First-principles data

1. hexagonal WO3 (space group P6/mmm, hexagonal): DFT (PBE) (remark: doubtful) hole eff. mass (directional harmonic avg.) 1.941 m_0
2. B2Al2N3P (space group Pm, monoclinic): PBE+D3(BJ) hole eff. mass (directional harmonic avg.) 0.394 m_0
3. TlCu3HfSe4 (space group P-43m): DFT (PBEsol) hole eff. mass (directional harmonic avg.) 0.750 m_0
4. AlB3P4 (space group P-6m2, hexagonal): r2SCAN meta-GGA hole eff. mass (directional harmonic avg.) 0.560 m_0
5. ordered Ga0.4Al0.6Sb0.2As0.8 (space group I-4m2, tetragonal): DFT-LDA hole eff. mass (directional harmonic avg.) 0.148 m_0
6. ordered In0.4Ga0.4Al0.2P (space group R3m, rhombohedral), ε_biax = -3.6% in the (0001) plane, all other strains zero: r2SCAN+rVV10 hole eff. mass (directional harmonic avg.) 0.319 m_0
7. YCd2InO5 (space group P6_3/mmc, hexagonal): mBJ hole eff. mass (directional harmonic avg.) 1.889 m_0
8. ordered Ge0.2Si0.8 (space group R3m, rhombohedral), ε_biax = +1.5% in the (0001) plane, all other strains zero: DFT (PBE) hole eff. mass (directional harmonic avg.) 0.201 m_0
9. ordered TiSn0.5Si0.5O4 (space group Pmmm, orthorhombic): DFT (PBE) hole eff. mass (directional harmonic avg.) 1.934 m_0
10. LiReO4 (space group Fd-3m, cubic): RPBE hole eff. mass (directional harmonic avg.) 2.916 m_0
11. ordered Mg0.25Cd0.25Zn0.5O (space group P3m1, trigonal): DFT-LDA hole eff. mass (directional harmonic avg.) 0.596 m_0
12. ZrGeSiO6 (space group P2): DFT (PBE) (remark: doubtful) hole eff. mass (directional harmonic avg.) 2.658 m_0
13. Cu3NbSe3S (space group R3m, rhombohedral), -1% biaxial strain parallel to (11-20): r2SCAN meta-GGA hole eff. mass (directional harmonic avg.) 0.628 m_0, total energy per atom referenced to zero strain 1.126 meV/atom, average in-plane stress (tensile positive) -0.826 GPa
14. Sb2FeGaO6 (space group R3, rhombohedral), -1% biaxial strain parallel to (0001): DFT (PBE) (remark: doubtful: the k-points may have missed a band edge, or a crossing of bands) hole eff. mass (directional harmonic avg.) 1.984 m_0
15. BiNbO4 (space group Pnna): WC hole eff. mass (directional harmonic avg.) 2.169 m_0
16. beta-Si3N4 (space group P6_3/m, hexagonal), +0.75% biaxial strain parallel to (11-20): DFT (PBEsol) hole eff. mass (directional harmonic avg.) 1.002 m_0, total energy per atom referenced to zero strain 1.649 meV/atom, average in-plane stress (tensile positive) 3.471 GPa
17. SnSi5C6 (space group R3, rhombohedral), -0.8% biaxial strain parallel to (0001): DFT (PBEsol) hole eff. mass (directional harmonic avg.) 0.631 m_0, total energy per atom referenced to zero strain 2.486 meV/atom, average in-plane stress (tensile positive) -4.446 GPa
18. Na4AuCuP2 (space group C2/m, monoclinic), ε_biax = +3% in the (100) plane, all other strains zero: DFT (PBE) hole eff. mass (directional harmonic avg.) 0.496 m_0, total energy per atom referenced to zero strain 7.302 meV/atom, average in-plane stress (tensile positive) 1.827 GPa
19. ordered Hf0.5Zr0.5SiO4 (space group Amm2, orthorhombic), at p = 6 GPa: rev-vdW-DF2 hole eff. mass (directional harmonic avg.) 1.301 m_0
20. rhombohedral KNbO3 (space group R3m, rhombohedral), -1% [11-20] uniaxial strain: DFT (PBEsol) (remark: doubtful) hole eff. mass (directional harmonic avg.) 1.496 m_0
21. CuAu-ordered Ga0.5Al0.5As: DFT-LDA hole eff. mass (directional harmonic avg.) 0.109 m_0
22. CsMgF3 (space group Pm-3m, cubic), -1.5% [111] uniaxial strain: PBE+D3(BJ) hole eff. mass (directional harmonic avg.) 1.292 m_0, total energy per atom referenced to zero strain 1.540 meV/atom, σ (uniaxial, tension positive) -1.886 GPa
23. Na3AsS4 (space group P-42_1c, tetragonal): DFT (PBE) hole eff. mass (directional harmonic avg.) 1.052 m_0
24. Ga2AlP2Sb (space group Imm2, orthorhombic), -0.75% biaxial strain parallel to (001): DFT (PBEsol) hole eff. mass (directional harmonic avg.) 0.186 m_0, total energy per atom referenced to zero strain 0.925 meV/atom, average in-plane stress (tensile positive) -0.876 GPa